## clean (111) surface of Cu2O, surface Cu atom (bonded to 2 H and O, and to C of the adsorbate; 0.7 Å below the adsorbate-free surface's top heavy atom) beside reacted AlEt3 (split into C4H10Al (on Cu and O) and C2H5O (with O from the slab, with no bond to the surface)), adsorbate coverage of 0.81 per nm²
HSE06 ΔSCF on r2SCAN+rVV10 geometries results
remark: its lab check passed, but had no case like this; another termination may be more stable; the surface is metastable, as it has a lower form; its calibration, in a metal, may not carry over; other products may be lower; less sure for a transition metal in a compound
E_B(Cu 2p3/2) (adsorbate-free surface E_vac = 0, calibrated to one experimental line): 938.17 eV

## bare Cu(111), surface Cu atom (bonded to 9 Cu, and to Cl of the adsorbate; 0.1 Å above the adsorbate-free surface's top heavy atom) beside intact adsorbed CH3Cl, coverage 1.14 per nm²
RPBE ΔSCF on r2SCAN+rVV10 geometries results
Cu 2p3/2 core-level binding energy (CLBE, Fermi-level reference, aligned to one measured peak): 932.57 eV
Cu 2p3/2 binding energy shift relative to the substrate peak: -0.24 eV